According to r2SCAN+rVV10, the (12-32) surface of (CS2)(S12) in R-3m, No. 166 has a surface energy γ of 0.15 J/m².
At the r2SCAN level, a dilute Au solute in Ti4AgC3 in P63/mmc shows an enthalpy of dissolution per Au atom of -0.93 eV, an enthalpy of solution of Au at saturation of -0.04 eV and a V(cell with one Au solute) − V(pristine cell) of -1.8 Å^3.
At the HSEsol level, CuBe2GaTe4 in I-42m shows a formation enthalpy of -0.43 eV per atom.
According to HSE06, PbCu2O2 in C2/c, No. 15 has a magnetization M of 0.00 μB/atom.
At the r2SCAN level, Ga2SiS in I-42d, No. 122 shows a formation enthalpy of -0.34 eV per atom.
At the r2SCAN+D4 level, a neutral Se vacancy (V_Se) in 4H-GaSe shows a total magnetic moment difference (cell with one vacancy minus perfect cell) of 0.00 μ_B.
At the r2SCAN level, FeCo3Ga4 in P4/mmm shows a bulk elastic modulus of 159 GPa.
At the r2SCAN+rVV10 level, NdCrB4 in Pbam, No. 55 shows a formation enthalpy of -0.59 eV per atom.
According to r2SCAN, SrPd2Al5 in Immm, No. 71 has a mass per unit volume of 4.79 g/cm^3, an energy relative to competing phases of -15 meV per atom, an E_coh of 4.15 eV per atom and a DOS at E_F of 0.29 per eV per atom.
According to r2SCAN+rVV10, Si3Te2S in P-3m1 has a calculated energy band gap of 0.00 eV.
According to r2SCAN+rVV10, Y2Rh3Al in R-3m, No. 166 has a formation enthalpy of -0.94 eV per atom.
According to r2SCAN, Cu2MgGeSe4 in I-42m, No. 121 has a bulk elastic modulus of 63 GPa.
At the r2SCAN+rVV10, with faces that a learned potential relaxed and DFT didn't level, Cs2Hg3Se4 in Ibam (face: (1 0 1)) shows a 5 nm particle formation energy from slabs optimized with a machine learning potential rather than DFT of -0.676 eV per atom.
According to r2SCAN, GdCo2B2 in I4/mmm, No. 139 has a mass per unit volume of 8.21 g/cm^3, an energy relative to competing phases of -65 meV per atom, an E_coh of 5.66 eV per atom and a DOS at E_F of 0.33 per eV per atom.
According to r2SCAN+rVV10, NdSmTe3 in Pnma, No. 62 has a mass per unit volume of 7.05 g/cm^3 and an energy relative to competing phases of -6 meV per atom.
At the PBEsol level, the (111) surface of Zr2N in P42/mnm shows a workfunction of 3.88 eV.
According to a hydrogen-like model (on r2SCAN's band mass), Sc on Zn's site in Zn2TeSe in R3m (remark: a hydrogen-like estimate) has a depth of the defect donor level from the conduction band edge (HSE06 hybrid functional) of 0.02 eV and a min(E_T − E_V, E_C − E_T) for the deepest defect level in HSE06 of 0.02 eV.
According to r2SCAN, NdNiP2 (410) in Pnma, No. 62 (slab: large) has a ΔE_H* (r2SCAN) of -0.12 eV.
According to r2SCAN+rVV10, K2HgSnS4 in I-42m, No. 121 has a shear modulus of 17 GPa and a Young's modulus of 42 GPa.
According to r2SCAN, La2O2(CO3) in C2/c, No. 15 has a formation enthalpy of -3.05 eV per atom.
At the r2SCAN level, CuAu II (1110) shows a non-dissociative H2O adsorption energy with the r2SCAN functional of -0.40 eV.
When InF3 (R-3c) is measured, the density is 4.39 g/cm³ (hexagonal, 298 K) and the cohesive energy is 4.31 eV per atom (heats of formation). At the r2SCAN level, InF3 in R-3c shows a mass per unit volume of 4.83 g/cm^3, an energy relative to competing phases of -919 meV per atom and an E_coh of 4.06 eV per atom.
According to r2SCAN, Mg2HfTi2N5 in Immm, No. 71 has a calculated energy band gap of 0.00 eV.
According to r2SCAN, CoIn3 in P42/mnm, No. 136 has a bulk elastic modulus of 83 GPa.
At the r2SCAN level, Gd11YAl20O48 in F222, No. 22 shows a V/N of 11.1 Å³/atom.
Measurements on Si (Fd-3m) find a surface energy of 1.24 J/m². At the r2SCAN level, lonsdaleite Si (10-11) shows a surface energy γ of 1.58 J/m².
At the r2SCAN level, AgCrHfS4 in Imma, No. 74 shows a V/N of 20.4 Å³/atom.
According to r2SCAN+rVV10, Ag3PS4 in Pmn21, No. 31 has a formation enthalpy of -0.25 eV per atom.
According to r2SCAN, CaFe2O4-type BaGd2O4 (100) has a surface energy γ of 0.93 J/m².
According to r2SCAN, TaNb2O6 in P21/c has a shear modulus of 89 GPa and a Young's modulus of 237 GPa.
According to r2SCAN, Fe4CoSi in P3m1, No. 156 has a V/N of 11.2 Å³/atom.
According to derived from HSE06, and from the study of doping limits (r2SCAN+rVV10, against HSE06's band edges), cubic AlP has a Fermi energy range ΔE_F between the two doping limits of 3.38 eV.